* Ru4Sb3AsS4 in P1: PET-OMAD-S (machine-learned potential) isotropic shear modulus μ (Hill approximation) 86.22 GPa, E_Hill 214.2 GPa, highest Γ-point phonon frequency of the simulation cell 423.6 1/cm, E_mix (ref. RuAsS and RuSbS, both P21) 5.131 meV atom⁻¹, Poisson's ratio (Hill) 0.242, polycrystalline longitudinal sound velocity 5.753 km s⁻¹
* tetragonal Pt3PdNi4 in P4mm, No. 99: PET-OMat-S (machine-learned potential) isotropic shear modulus μ (Hill approximation) 78.55 GPa, E_Hill 209.0 GPa, elastic constant C11 328.1 GPa, elastic constant C12 138.3 GPa, elastic constant C13 171.3 GPa, elastic constant C33 239.6 GPa
* monoclinic BeCuGaSe3 in Cm, No. 8: PET-OMAD-S+D3(BJ) (machine-learned potential) isotropic shear modulus μ (Hill approximation) 34.33 GPa, E_Hill 89.46 GPa, Poisson's ratio (Hill) 0.303, polycrystalline longitudinal sound velocity 4.709 km s⁻¹, transverse wave speed cT in a polycrystalline solid 2.503 km s⁻¹, Debye temperature ΘD from the average sound velocity 311.2 K
* Cs2Rb2OAt2 in I4/mmm: DFT-PBEsol isotropic shear modulus μ (Hill approximation) 4.04 GPa, E_Hill 10.79 GPa, elastic constant C11 23.28 GPa, elastic constant C12 7.24 GPa, elastic constant C13 4.46 GPa